Compound	Functional	Remark	Result
cubic TiN(100)/orthorhombic Ba2ZnAs2(010)	r²SCAN+rVV10 with HSE06 band edges	this method failed a lab check: a barrier's change between two metals on one substrate	Schottky barrier to the conduction band 0.295 eV; Schottky barrier to the valence band 0.821 eV
L10 NbIr(101)/fcc Cu(100) interface, fit 3	r²SCAN+rVV10	-	ideal work of separation 3.80 J m-2; shortest film–substrate distance 2.55 Å; work function difference (NbIr minus Cu) -0.310 eV
hexagonal WS2(0001)/monoclinic ScAl3N4(010) [wurtzite (11-20)] interface	r²SCAN+rVV10	-	ideal work of separation 0.421 J m-2; shortest film–substrate distance 2.94 Å; interface dipole potential step ΔV 0.118 eV
Fm-3m Al(110) on Fm-3m KBr(110), fit 3	r²SCAN+rVV10 with HSE06 band edges	this method failed a lab check: a barrier's change between two metals on one substrate	Schottky barrier to the conduction band 1.94 eV; Schottky barrier to the valence band 3.58 eV